Calculated properties

With r2SCAN+rVV10, we obtain for a surface Ge atom (bonded to 3 Ge, and to Cl of the adsorbate; 0.7 Å below the adsorbate-free surface's top heavy atom) beside intact adsorbed TaCl5 on clean Ge(100)-p(2×2) with buckled dimers (coverage 0.78 per nm²) a d$_{min}$(Ge–Ge) of 2.46 Å, a Ge-Ge bond length (max) of 2.48 Å and a surface–adsorbate Ge–Cl bond length of 2.37 Å.